First-principles data

Calculations on Y2ZnIn (P4/mmm) (-1.2% uniaxial strain along [001]) with GGA-PBEsol (remark: without LO-TO splitting) yield a top zone-centre optical mode of 158 cm⁻¹.
Calculations on As3PO4F4 (#1) with r²SCAN+D3(BJ) yield a conduction-band effective mass of 1.05 m_0.